Computed values

compound & symmetry & case & functional & remark & result \\
\hline
Ga5B3N7P & P3m1 & - & r2SCAN+rVV10 & - & DOS within ~0.4 eV of EF 0.092 states/eV per atom \\
NiCo2S4 & Fd-3m & - & revTPSS & - & DOS within ~0.4 eV of EF 0.548 states/eV per atom \\
LiAgCu4Ga2S8 & Amm2 & at 10 GPa & PBEsol & - & DOS within ~0.4 eV of EF 0.541 states/eV per atom \\
Ag2Cu4Pt3Sn3 & P3m1 & - & PBEsol & - & DOS within ~0.4 eV of EF 0.309 states/eV per atom \\
RhCo3Ni2Ga6 & I4/mmm & biaxially strained by -1.5% in the (110) plane & PBEsol & doubtful: the cells may be in different spin or electronic states, so their differences needn't come from the stated change & DOS within ~0.4 eV of EF 0.591 states/eV per atom \\
GePb8C3 & P3m1 & - & mBEEF & - & DOS within ~0.4 eV of EF 0.428 states/eV per atom \\
ordered Ba0.5Sr0.5Ga & P2_1/m & - & LDA & - & DOS within ~0.4 eV of EF 0.630 states/eV per atom \\
Ba5YC6 & C2/m & at 1 GPa & PBEsol & - & DOS within ~0.4 eV of EF 1.121 states/eV per atom \\
MgRhF6 & P-3 & - & mBEEF & - & DOS within ~0.4 eV of EF 0.745 states/eV per atom; spin polarisation of the electronic states near the Fermi level -18.42 %; largest atomic spin magnetic moment 0.628 μB \\
La4Pd3Rh & P-1 & - & PBEsol & - & DOS within ~0.4 eV of EF 0.693 states/eV per atom \\
MgMoN2 & P3m1 & P3m1 configuration, 25% heteroatomic pairs & mTASK & - & DOS within ~0.4 eV of EF 0.252 states/eV per atom \\
UPd2Si2 & I4/mmm & +3.6% biaxial (001) strain at constant perpendicular cell length & HSE06 & - & DOS within ~0.4 eV of EF 0.572 states/eV per atom \\
Pb3Nb2ZrO9 & P-3m1 & - & r²SCAN & - & DOS within ~0.4 eV of EF 0.341 states/eV per atom \\
TiIr2 & Pnma & - & r²SCAN & - & DOS within ~0.4 eV of EF 0.600 states/eV per atom; Hill shear modulus 146.9 GPa; Hill-averaged Young's modulus 375.8 GPa; energy per atom referenced to the Cmmm structure 47.68 meV atom⁻¹; ν_VRH 0.279; longitudinal wave velocity of the polycrystalline aggregate 5.397 km/s \\
LaCu2O4 & I4_1/a & - & PBEsol & - & DOS within ~0.4 eV of EF 0.402 states/eV per atom; spin polarisation of the electronic states near the Fermi level 10.06 %; largest atomic spin magnetic moment 0.220 μB \\
Rh5RuAl6 & Cmmm & - & HSE06 & - & DOS within ~0.4 eV of EF 0.110 states/eV per atom \\
Fe3Pd5 & Cmmm & alternating spin-up and spin-down (100) planes & v2-sregTM & - & DOS within ~0.4 eV of EF 0.836 states/eV per atom; largest atomic spin magnetic moment 3.251 μB \\
Mg3CuTi4N8 & P1 & - & BLYP & - & DOS within ~0.4 eV of EF 0.091 states/eV per atom \\
V4S6TeSe & P1 & - & TM & - & DOS within ~0.4 eV of EF 0.437 states/eV per atom; spin polarisation of the electronic states near the Fermi level -33.38 %; largest atomic spin magnetic moment 0.861 μB \\
Ni5Al6 & Immm & - & r2SCAN+rVV10 & - & DOS within ~0.4 eV of EF 0.389 states/eV per atom \\
Ba4CuAuSi6 & Fmm2 & - & AM05 & - & DOS within ~0.4 eV of EF 0.375 states/eV per atom \\
TiWPt2Si2 & P2_1/m & - & r²SCAN & - & DOS within ~0.4 eV of EF 0.545 states/eV per atom \\
ZrTaNi4Te6 & Pm & - & r2SCAN+rVV10 & - & DOS within ~0.4 eV of EF 0.685 states/eV per atom \\
Pb4SO7 & R3 & - & HSE06 & - & DOS within ~0.4 eV of EF 0.394 states/eV per atom \\